Computed values

an isolated pair of neutral Ag and Pb atoms, lowest electronic state found, head-on collision, by centre-of-mass energy by scalar-relativistic CCSD(T) (remark: not checked against measurements; lacks spin-orbit coupling, which matters here) → internuclear separation at closest approach for E = 1 eV 2.090 Å, internuclear separation at closest approach for E = 3 eV 1.978 Å, internuclear separation at closest approach for E = 10 eV 1.780 Å, internuclear separation at closest approach for E = 30 eV 1.551 Å, internuclear separation at closest approach for E = 100 eV 1.279 Å
Si27C18O45H54 model of organosilicate glass (SiCOH) with a methyl-to-silicon ratio of 2:3, reaction Si-CH3 + HBr → Si-Br + CH4 of one molecule with one Si-CH3 bond, lowest obtained in a survey of bonds of the same type by rev-vdW-DF2 on r2SCAN+rVV10 geometries (remark: barely checked against measurements; the glass is a bond-switching model; probably about 0.2 eV too low, to judge by coupled cluster on molecules) → transition-state energy relative to the gas-phase molecule and pristine glass 1.21 eV
gas-phase ion-pair formation e⁻ + Ag(Me-amd) → Ag⁺ + Me-amd⁻ + e⁻, Me-amd: N,N'-dimethylacetamidinato by r2SCAN-D4//ωB97X-D3(BJ) (remark: not checked against measurements) → thermochemical threshold Eth(0 K) 8.00 eV
a-Ga2O3, O atom (neighbours Ga at 1.90 Å (which has 5 O), Ga at 1.93 Å (5 O), Ga at 2.00 Å (5 O)), defect-free quenched configuration #1, spectral broadening 1 eV, measured ZnO peak used as the energy calibration standard by r2SCAN with a full core hole (remark: such values missed their lab check; a learned potential made the glass) → oxygen K-edge XAS onset (0.25 Mb cross-section threshold) 532.42 eV, intensity-weighted mean energy of the O K-edge absorption (528–548 eV) 538.69 eV, O K-edge XAS peak position (1st of 4 peaks) 534.2 eV, O K-edge photoabsorption peak location (no. 2 of 4) 538.6 eV, O K-edge absorption peak energy (3rd of 4 peaks) 542.5 eV, energy position of peak 4 of 4 in the O K-edge X-ray absorption near-edge structure 547.1 eV
first transition state in the aqueous cleavage of the Ge-N bond of Ge(OH)3-NHGe(OH)3 (a cluster model of the oxidised surface of a nitride of Ge) by acid hydrolysis with H3O⁺, 3 further explicit waters, etchant at 1 mol/L, associative path; at this point: Ge-O forms by B3LYP-D4/C-PCM → distance between the central Ge and the leaving N 1.957 Å, imaginary frequency magnitude 70 1/cm, d(Ge–O) of the forming bond 2.776 Å, bond angle between the attacking and departing groups 168 degrees
Pt2Si (space group I4/mmm), (211) surface, outer planes as cut: Si/Pt/Pt/Si at depths of 0.0/0.4/1.3/1.7 Å, axes: 4.0 × 4.0 × 6.0 Å by RPBE//rev-vdW-DF2 (remark: not checked against measurements) → surface energy σ (at mid-range chemical potentials) 1.47 J m⁻²
diamond-cubic Ge (space group Fd-3m), interstitial Fe, charge +1, 3 unpaired electrons by DFT-r2SCAN (remark: rough, as its electronic state depends on the k-points) → interatomic distance r(Fe–Ge) to the 10th closest Ge atom 2.95 Å
bare Mo(110), surface Mo atom (bonded to 10 Mo, and to Cl of the adsorbate; level with the adsorbate-free surface's top heavy atom; one of 7 alike) beside the adsorbed product of the step WCl5 → WCl4* + Cl*, coverage 0.89 per nm² by RPBE ΔSCF on r2SCAN+rVV10 geometries (remark: its lab check passed, but had no case like this; the product may have lower forms) → Mo 3d5/2 binding energy (referenced to the Fermi level, calibrated to one measured line) 227.70 eV, molybdenum 3d5/2 core-electron binding energy shift (ΔCEBE) from the same level in the substrate -0.20 eV
[In(C6H4O2)2(H2O)2]⁻(aq), octahedral, singlet, ligand bound by 4 phenolic O; ligand, in any protonation state: catecholate by ωB97M-V/SMD//B3LYP-D4 with 12 explicit outer waters → net IAO charge on the outer-sphere waters -0.23 e
gas-phase dissociative electron attachment e⁻ + OMCTS → C7H21O4Si4 (SMILES C[Si]1O[Si](C)(C)O[Si](C)(C)O[Si](C)(C)O1) + CH3⁻, parent molecule: octamethylcyclotetrasiloxane by PBE0-D3(BJ)//ωB97X-D3(BJ) (remark: not checked against measurements) → thermochemical threshold Eth(0 K) 4.04 eV
rutile-phase TiO2 containing 2 Al in place of Ti and 1 vacant O site per 16 formula units, one quasi-random realization, no residual stress by HSE06 on r2SCAN+rVV10 geometries (remark: not checked against measurements) → energy relative to 0.875 rutile TiO2 + 0.063 corundum Al2O3 95.1 meV per formula unit
rutile SnO2 (space group P42/mnm), (V_O + F_O) complex, charge +1, atom: O with 3 Sn at 2.04 to 2.09 Å, 2.8 Å from the defect by r2SCAN ΔSCF (remark: such values missed their lab check) → O 1s BE shift vs. pristine crystal 0.44 eV, initial-state term of ΔEB(O 1s) (defective minus perfect crystal) 0.62 eV, final-state term of the O 1s CLS (referenced to the defect-free bulk) -0.18 eV
Zr (space group P63/mmc), V substituting for Zr at the I2 intrinsic stacking fault on (0001) by DFT-r2SCAN (remark: this method missed its lab check) → change in fault energy per 1% of sites, estimated for a dilute random solid solution -8.9 mJ/m²
Si40O40N18C10H14 model of amorphous SiOCN with 11 at.% hydrogen, reaction Si-O + H2O → Si-OH + H-O of one molecule with one Si-O bond, for the bond with the lowest-lying transition state identified by PBE0-D3(BJ) on r2SCAN+rVV10 geometries (remark: barely checked against measurements; the glass is a bond-switching model; probably about 0.2 eV too low, to judge by coupled cluster on molecules) → activation energy relative to the molecule's lowest-energy state next to the bond 0.92 eV
the gas-phase reaction ZnCl(NEtMe) → Zn(NEtMe) + Cl by ωB97M(2)//PBE0-D3(BJ) → bond strength as the dissociation enthalpy at T = 298 K 450.4 kJ mol⁻¹
180° ferroelectric domain wall lying in the (21-30) plane of wurtzite Al0.167Ga0.833N, IDB* with kinks 2.5 u.c. apart, migration step = shift of the existing kinks, one random sample, N = 216 sites by HSE06 on r2SCAN+rVV10 geometries (remark: not checked against measurements) → DW energy 368 mJ/m²
(CH3)3CNH2* on Co(0001) by r2SCAN+rVV10//rev-vdW-DF2 (remark: the same calculation in rev-vdW-DF2 missed its lab check on binding energies) → harmonic Gibbs free energy of adsorption at 10 Pa and 200 °C 0.03 eV, harmonic Gibbs free energy of adsorption at 10 Pa and 300 °C 0.29 eV, harmonic Gibbs free energy of adsorption at 10 Pa and 400 °C 0.55 eV
gas-phase electron-impact dissociative ionization e + CF3CH2OH → CF2CH2OH⁺ + F + 2e, parent molecule: 2,2,2-trifluoroethanol by CCSD(T)//ωB97X-D3(BJ) → thermochemical threshold Eth(0 K) 13.34 eV
TiB2 (space group P6/mmm), Ag migration by the vacancy mechanism, on Ti's site, paired with a vacancy of Ti, rich limits set by the pure elements or spontaneous vacancies, ignoring other compounds by DFT-r2SCAN (remark: this method missed its lab check; may not be converged with the cell's size; diffusion in real samples may be far faster) → Ea for diffusion, equilibrium cv, Ti-rich 10.26 eV, Ea for diffusion, equilibrium cv, B-rich 6.90 eV
reaction (MeCp)* → cyclo[C(CH2)CHCHCHCH]* + H* on Sc/Si-terminated ScSi(010) (axes c < a < b) by harmonic transition-state theory on RPBE//rev-vdW-DF2 → log10 of the forward rate constant in s⁻¹ at 200 °C 3.1, log10 of the forward rate constant in s⁻¹ at 300 °C 4.8, log10 of the forward rate constant in s⁻¹ at 400 °C 6.1, log10 of the site-normalized backward rate constant in s⁻¹ at unit coverages, 300 °C 3.8
fluorine substituting for oxygen in amorphous indium zinc oxide with In:Zn = 1:3, site: O, original first shell: 3 Zn at 1.95/2.00/2.03 Å + 1 In at 2.05 Å by DD-PBE0 (remark: a learned potential made the glass; not checked against measurements; one site in one model) → V_O filling energy per ½F2 (charge 0 vacant, +1 occupied, εF at the CBM, negative if energy is released) -3.60 eV, V_O filling energy per ½F2 (charge +2 vacant, +1 occupied, εF at the CBM, negative if energy is released) -4.66 eV
amorphous In-Ga-Zn oxide (In:Ga:Zn = 1:3:6), Zn atom (bonded to 3 O; to 4 O without the defect; 2.38 Å from the defect) at an O vacancy (charge +2; the missing O was bonded to 2 Ga and 2 Zn; nearest metals Zn at 2.4 Å, Ga at 2.4 Å, Zn at 2.5 Å, Ga at 3.0 Å and Zn at 3.1 Å) by HSE06 on r2SCAN geometries (remark: such values missed their lab check; a learned potential made the glass) → ⁶⁷Zn C_Q 62.0 MHz
ionization of [Fe(H2O)6]²⁺ in water to H⁺ and the conjugate base [Fe(OH)(H2O)5]⁺ by ωB97M-V/SMD//B3LYP-D4 with 12 explicit outer waters (remark: this method missed its lab check; the method's mean absolute error on like measurements is 1.6 log units) → pKa value at 25 °C 7.1, ΔrG° at 25 °C 40.8 kJ mol⁻¹
gaseous GaMeI, name: iodo(methyl)gallium by CCSD(T)//ωB97X-D3(BJ) (remark: not checked against measurements; probably a little low, as the bonds to iodine come out too short) → vertical electron affinity 1.54 eV, VDE (anion) 2.52 eV